When the reaction Mo((CH3)3CN)(N(CH3)2)2* → Mo(N(CH3)2)2* + (CH3)3CN* on Mo(110) is calculated with r2SCAN+rVV10//rev-vdW-DF2 (remark: this method puts whole depositions too far uphill), the ΔE of reaction with adsorbates at infinite separation is -1.08 eV. When Ni occupying a single Si vacancy 2.6 Å below the MnP-type RhSi(011) surface with Si termination (lattice parameters b < a < c) is calculated with r2SCAN+rVV10 on rescaled rev-vdW-DF2 geometries (remark: the same calculation in rev-vdW-DF2 missed its lab check on pure metals), the substitution energy E_sub (Ni from FM bulk Ni, Si to bulk Si) is 2.86 eV and the energy of segregation from the corresponding site 4.2 Å deep to this site (negative if favorable) is -0.03 eV. When a substitutional Mn impurity at the C site in 4H-carborundum (polytype 4H, k site, charge state +2, 3 unpaired e⁻, off-site Mn_i-V_C-like configuration, carrier scattering excluded, N_def = 1E20/cm³) is calculated with HSE06 (partly with r2SCAN force constants) + T-matrix and Boltzmann transport (remark: the same calculation in r2SCAN missed its lab check on dopants that give free carriers; leaves out scattering by the defect's spin or reorientation; from a small supercell, whose images affect the defect strongly), the average defect scattering rate of 2 THz phonons from mass contrast alone is 0.18 ns⁻¹, the average defect scattering rate of 3 THz phonons from mass contrast alone is 1.1 ns⁻¹, the average defect scattering rate of 4 THz phonons from mass contrast alone is 4.5 ns⁻¹, the average defect scattering rate of 6 THz phonons from mass contrast alone is 57 ns⁻¹, the average defect scattering rate of 8 THz phonons from mass contrast alone is 120 ns⁻¹ and the average defect scattering rate of 12 THz phonons from mass contrast alone is 48 ns⁻¹. When two H sitting in one O vacancy of amorphous Ga-Zn oxide having Ga:Zn = 2:1 is calculated with DD-PBE0 (remark: a learned potential made the glass; not checked against measurements), the standard deviation over sites of the lowest single-hop migration barrier for H moving between metal atoms, charge state 0 is 0.33 eV, the std. dev. over sites of the lowest activation energy Ea for forming H2 from two metal–hydrogen bonds in one step (charge 0) is 0.30 eV and the std. dev. over sites of the min. single-hop barrier height, 2 H on metals → H on metal + OH, q = 0 is 0.41 eV.